Calculations on negative charge carriers (e⁻) in beta-magnesium pyrovanadate with HSE06 with spin–orbit coupling (remark: The electrons are so heavy that they may hop rather than move in bands, which the calculation assumes) yield a thermopower at 600 K for a doping level of 1e+18 cm⁻³ of -792 μV/K, a thermopower at 600 K for a doping level of 1e+19 cm⁻³ of -594 μV/K, a thermopower at 600 K for a doping level of 1e+20 cm⁻³ of -396 μV/K and a thermopower at 600 K for a doping level of 1e+21 cm⁻³ of -199 μV/K.